Calculated properties

| formula | system | method | remark | result |
|---|---|---|---|---|
| luzonite-type Ga₀.₇₅Al₀.₂₅As | Ge on the As site (Ge_{As}), ordered phase of the alloy | r2SCAN | - | Bader charge of the Ge atom in charge state 0 -0.71 e; Bader charge of the Ge atom in charge state -1 -0.90 e |
| GaN(0001̄) surface with hydrogen adatoms | neutral Ge atom on Ga's site, 0.75 ML H coverage, 1.05 nm² surface cell | r²SCAN+rVV10 | its electronic state is in doubt; the polar slab has an unscreened field | net atomic charge of Ge from Bader analysis, second layer 2.06 e |